According to r2SCAN meta-GGA, orthorhombic Sr6PdAg5 [Cmmm, no. 65] has an interband ε_2 at 0.5 eV of 5.2, an interband ε_2 at 0.75 eV of 1.6, an interband ε_2 at 1 eV of 1.4, an interband ε_2 at 1.25 eV of 3.1, an interband ε_2 at 1.5 eV of 6.6 and an interband ε_2 at 2 eV of 12.
According to r2SCAN meta-GGA, orthorhombic La4SnCSb [Cmcm, no. 63] has a formation energy per atom of -0.82 eV per atom.
At the r2SCAN meta-GGA level, Ta3Nb2Mo2 [R-3m] shows a color coordinate L* of 80, a color coordinate a* of 1, a CIE 1976 b* coordinate of 1 and a CIELAB chroma of 1.
At the r2SCAN meta-GGA level, orthorhombic Ti7As2S2 [Imm2, no. 44] shows an average atomic basin volume of titanium from Bader analysis of 12.1 Å³, an average atomic basin volume of arsenic from Bader analysis of 22.6 Å³ and an average atomic basin volume of sulfur from Bader analysis of 19.3 Å³.